DFT results

1. Al2NP (Pmn21): B3LYP theoretical E_g (direct) 1.622 eV
2. MgCaO2 (P4/nmm): LDA theoretical E_g (direct) 3.210 eV
3. ZnHgCd2Se4 (Cm), +0.8% isotropic strain within the (001) plane: PBEsol (remark: doubtful: the gap is so narrow that the bands may be crossed or inverted) theoretical E_g (direct) 0.122 eV
4. Na2KSb (Fm-3m), +1.6% isotropic strain within the (001) plane: GW (G0W0@PBE) theoretical E_g (direct) 1.452 eV; vs observed: Na2KSb (cubic, Fm-3m): band gap = 1.0 eV (p-type photocathode)
5. ZrHf2S6 (Cm), [100] axis strained uniaxially by +2%: HSE06 theoretical E_g (direct) 1.937 eV, E_strained − E_unstrained 2.486 meV per atom, uniaxial stress σ (positive in tension) 1.756 GPa
6. La2SeF2Cl2 (R-3m), +1.2% uniaxial strain along [1-100]: HSE06+D3(BJ) theoretical E_g (direct) 3.660 eV, E_strained − E_unstrained 1.005 meV per atom, uniaxial stress σ (positive in tension) 1.224 GPa
7. Zn7CdSe2Te6 (Pmm2), +1.6% isotropic strain within the (010) plane: LMBJ theoretical E_g (direct) 1.986 eV
8. WCaO4 (P2/c): GAM theoretical E_g (direct) 3.557 eV
9. GaAlP2O8 (Cm): r²SCAN+D3(BJ) theoretical E_g (direct) 5.194 eV
10. CaB2HfO6 (R-3c), -3.6% biaxial strain in the (0001) plane: HSE06 theoretical E_g (direct) 6.894 eV
11. Mg2NF (I41/amd): HSE06 theoretical E_g (direct) 3.658 eV
12. HgSc2Se2Te2 (C2): r2SCAN theoretical E_g (direct) 1.550 eV
13. FrLiMgTeSe (C2221): r2SCAN theoretical E_g (direct) 3.026 eV
14. GaSc7N8 (Cmmm), lattice parameters set to Sc7InN8 values: r2SCAN theoretical E_g (direct) 0.732 eV
15. GaAsO4 (F-43m): r²SCANh+SOC theoretical E_g (direct) 4.706 eV
16. YSc2InN4 (R3m): optB88-vdW theoretical E_g (direct) 1.582 eV